DFT results

Formula, Space group, System, Theory, Remark, Result
"aqueous cleavage of the Si-C bond of Si(OH)3-CH=CH2 (a cluster model of a low-k film, as made or after a plasma) by HF2⁻", -, "3 additional explicit water molecules, 1 M etchant, associative mechanism", LC-ωPBE-D3(BJ)/SMD//B3LYP-D4, this method missed its lab check; the change with temperature is unreliable, log10 of the reaction rate per bond in 1/s from the Eyring equation at 80 °C with 1 M etchant -7.9
O vacancy decorated with 2 H atoms near the amorphous HfO2/amorphous InGaZnO4 interface, -, distance from interface 1 into the amorphous InGaZnO4: 6.3 Å, TASK, one site in one model; the glass itself may hold the carrier; the passivant doesn't stay bonded at the defect; a nearby site is lower; a lower state of another sort isn't counted; includes a wider rearrangement of the stack; the same calculation in HSE06 missed its lab check, defect level (+4/+2) above EV of a-InGaZnO4 1.83 eV
ScAl, Pm-3m, Al monovacancy, PBEsol + transition-state theory with r²SCAN vibrations, the same calculation in r2SCAN missed its lab check on diffusion in compounds, log10(D_defect / cm² s⁻¹) at 300 °C -17.1
α-cristobalite SiO2(101) surface with 4.9 single silanol groups per nm², -, "Cl atom (bonded to Nb; Cl-Nb 2.26 Å) of intact adsorbed NbCl5, surface concentration Γ = 0.61 nm⁻²", r²SCAN ΔSCF on r²SCAN+rVV10 geometries, not checked against measurements, "shift in chlorine 2p3/2 binding energy from that of chlorine bonded to niobium at a distance of 2.27 Å in NbCl5 vapour -0.81 eV; initial-state part of the Cl 2p3/2 shift (relative to Cl bonded to Nb in gaseous NbCl5, 2.27 Å from its heavy neighbour) -0.10 eV; final-state (screening) part of the Cl 2p3/2 shift (relative to Cl bonded to Nb in gaseous NbCl5, 2.27 Å from its heavy neighbour) -0.71 eV"
non-crystalline In–Ga–Zn oxide with [In]:[Ga]:[Zn] = 1:3:2, -, "O atom (bonded to 1 In, 1 Ga and 1 Zn; 2.96 Å from the defect) at an O vacancy (charge +2; the missing O was bonded to 2 In, 1 Ga and 1 Zn; nearest metals Ga at 2.1 Å, In at 2.3 Å, Zn at 2.5 Å, In at 2.7 Å and Ga at 3.6 Å)", r2SCAN, "not checked against measurements; a learned potential made the glass; includes a lasting rearrangement of the glass; without the cell's charged background, about 0.2 eV higher per unit of positive charge; with the core hole its sign may differ", "initial-state chemical shift of the O 1s binding energy from its mean in the defect-free film -0.31 eV; initial-state contribution to the O 1s binding energy shift, referenced to the same atom with no defect present -0.25 eV"
CO2 on W(110), -, -, rev-vdW-DF2, this method missed its lab check on binding energies, "ΔG_ads (harmonic approximation, 200 °C, 10 Pa) -0.45 eV; ΔG_ads (harmonic approximation, 300 °C, 10 Pa) -0.19 eV; ΔG_ads (harmonic approximation, 400 °C, 10 Pa) 0.06 eV"
pristine rutile TiO2(110), -, "etch step CF3I(g) → CF3 (on 1 O and 1 Ti) + I (on 1 Ti) (CF3I breaking its C-I bond), 1.15 nm² surface cell", r²SCAN+rVV10, not checked against measurements; sensitive to the slab's thickness, intrinsic activation energy (relative to the adsorbed reactant) 1.99 eV; ETS relative to the separated reactants 1.35 eV; activation energy of the reverse reaction 3.41 eV; largest cumulative energy rise between any state and a later one on the reaction pathway 1.99 eV
fluorite CaF2, -, "Ca monovacancy, net charge -2 e", r2SCAN, -, 8-atom average of the F net atomic charge (Bader) at 2.6 Å from the defect center -0.83 e; 8-atom average of the Ca net atomic charge (Bader) at 3.8 Å from the defect center 1.69 e
ZnInGaO4, R3m, Sb on Zn's site, r²SCAN with HSE06 band edges, an unsure finite-size correction; a charge may not be stable; the host's gap may be too narrow, (+3/+2) thermodynamic transition level above the valence band edge 2.21 eV; (+3/+2) thermodynamic transition level below the conduction band edge 0.82 eV
wurtzite-type GaN with indium substituted on 33.3% of the cation sites, -, "(0001) layer biaxially strained by 0%, one Ga32In16N48 quasirandom cell, no configurational averaging", PBEsol, not checked against measurements, a-axis lattice constant 3.299 angstrom; c-axis length 5.359 angstrom
aqueous cleavage of the Si-O bond of Si(OH)3-OH by OH⁻, -, "3 additional explicit water molecules, 1 M etchant, associative mechanism", PBE0-D3(BJ)/SMD//B3LYP-D4, this method missed its lab check, "ΔGRC relative to isolated reactants (T = 25 °C) -9.0 kJ mol⁻¹; free energy of the Si–O bond-forming transition state TS1 relative to the isolated reactants at 25 °C 45.2 kJ mol⁻¹; Gibbs free energy of the intermediate (adduct) relative to the separated reactants at 25 °C 18.8 kJ mol⁻¹; ΔG_TS2 relative to the free reactants (Si-O breaking, T = 25 °C) 41.9 kJ mol⁻¹; Gibbs free energy change from the separated reactants to the product complex at 25 °C -13.9 kJ mol⁻¹"
an O vacancy in a stack of monoclinic HfO2(001) between TiN(111) electrodes, -, "0.9 Å from the electrode's outer plane at interface 2, at a site bonded to 1 Hf + 3 Ti, 6.3×10¹³ per cm²", PBEsol, one site in one model; not checked against measurements, "defect formation energy at the electrode Fermi level, referenced to O2 molecules 5.08 eV; scavenging energy of this site's O into the electrode onto an inner N site, the displaced N moving towards or into the interface (negative if favorable) 4.91 eV; energy cost of moving oxygen from this site into an existing nitrogen vacancy in the electrode (negative when favourable) 0.52 eV; energy to move O from this site to the nearer interface (negative if favorable) -0.39 eV"
gaseous TiCl4(NH3), -, name: amminetetrachlorotitanium, ωB97M-V//ωB97X-D3(BJ), -, change in cation energy upon geometry optimization from the neutral structure -1.05 eV; energy change of the anion on relaxation from the neutral geometry -0.54 eV
electron-impact ion-pair formation from gas-phase TeOF4 giving TeF4⁺ and O⁻, -, -, CCSD(T)//ωB97X-D3(BJ), not checked against measurements, thermodynamic threshold energy at 0 K 12.79 eV
gaseous ZrMeCl, -, name: chloro(methyl)zirconium, PBE0-D3(BJ)//ωB97X-D3(BJ), "the singlet is spin-contaminated, so the true gap may differ much; a ground state's spin is unsure", electronic energy of the singlet state with respect to the triplet state 0.13 eV
gaseous TiClBr3, -, name: tribromochlorotitanium, CCSD(T)//ωB97X-D3(BJ), -, vertical ionization energy 10.69 eV